Y$_{4}$Mg$_{3}$Au in P4/mmm; DFT-r2SCAN; elastic modulus c$_{11}$ 80.4 GPa; elastic modulus c$_{12}$ 42.9 GPa; elastic modulus c$_{13}$ 41.1 GPa; elastic modulus c$_{33}$ 61.1 GPa; elastic modulus c$_{44}$ 39.8 GPa; elastic modulus c$_{66}$ 41.5 GPa
Sc$_{3}$Hf$_{2}$NbN$_{6}$ in C2/m; DFT-r2SCAN; elastic modulus c$_{46}$ 20.7 GPa
K$_{3}$Ag$_{3}$Ta$_{2}$Se$_{8}$ in C2/c; r2SCAN+rVV10; elastic modulus c$_{44}$ 7.2 GPa; elastic modulus c$_{55}$ 4.8 GPa; elastic modulus c$_{66}$ 4.9 GPa; elastic modulus c$_{15}$ -1.9 GPa; elastic modulus c$_{25}$ -2.7 GPa; elastic modulus c$_{35}$ 0.1 GPa
BaAl2P2 in P21/m; DFT-r2SCAN; elastic modulus c$_{46}$ 0.6 GPa
SrSeO$_{4}$ in Cmce; DFT-r2SCAN; elastic modulus c$_{44}$ 21.6 GPa; elastic modulus c$_{55}$ 26.2 GPa; elastic modulus c$_{66}$ 3.5 GPa
CuPtPSe$_{2}$ in Cmc2$_{1}$; DFT-r2SCAN; elastic modulus c$_{11}$ 180 GPa; elastic modulus c$_{12}$ 98.3 GPa; elastic modulus c$_{13}$ 61.7 GPa; elastic modulus c$_{22}$ 174 GPa; elastic modulus c$_{23}$ 61.8 GPa; elastic modulus c$_{33}$ 232 GPa
MgCr$_{4}$S$_{8}$ in R3m; DFT-r2SCAN; elastic modulus c$_{11}$ 110 GPa; elastic modulus c$_{12}$ 40.3 GPa; elastic modulus c$_{13}$ 38.7 GPa; elastic modulus c$_{33}$ 92.4 GPa; elastic modulus c$_{44}$ 36.2 GPa; elastic modulus c$_{14}$ -5.7 GPa
BaSr4Ni in C2/c; DFT-r2SCAN; elastic modulus c$_{44}$ 9.9 GPa; elastic modulus c$_{55}$ 11.0 GPa; elastic modulus c$_{66}$ 7.5 GPa; elastic modulus c$_{15}$ -0.3 GPa; elastic modulus c$_{25}$ 2.3 GPa; elastic modulus c$_{35}$ -2.0 GPa
MgNi$_{11}$ in C2/m; DFT-r2SCAN; elastic modulus c$_{44}$ 84.3 GPa; elastic modulus c$_{55}$ 82.5 GPa; elastic modulus c$_{66}$ 109 GPa; elastic modulus c$_{15}$ 37.8 GPa; elastic modulus c$_{25}$ -36.5 GPa; elastic modulus c$_{35}$ -1.9 GPa
Fe$_{2}$PtO in C2; DFT-r2SCAN; elastic modulus c$_{46}$ 4.5 GPa
BeZnGe2As4 in I-4; DFT-r2SCAN; elastic modulus c$_{16}$ -0.3 GPa
BaCa$_{2}$LaRu in P4/mmm; DFT-r2SCAN; elastic modulus c$_{11}$ 46.7 GPa; elastic modulus c$_{12}$ 9.9 GPa; elastic modulus c$_{13}$ 20.3 GPa; elastic modulus c$_{33}$ 79.1 GPa; elastic modulus c$_{44}$ 18.9 GPa; elastic modulus c$_{66}$ 8.0 GPa